| Compound | Space group | Functional | Enthalpy of formation [eV per atom] |
|---|---|---|---|
| YAt2Br | C2/m | r2SCAN+rVV10 | -1.59 |